Compound; System; Method; Distance from the Se atom to its nearest neighbour, Si (charge +1) [Å]; Displacement of the Se atom from the lattice site (charge +1) [Å]; Distance from the Se atom to its nearest neighbour, Si (charge 0) [Å]; Displacement of the Se atom from the lattice site (charge 0) [Å]
sinoite (disilicon dinitride oxide); Se_O defect; r2SCAN; 2.27; 0.94; 2.22; 0.90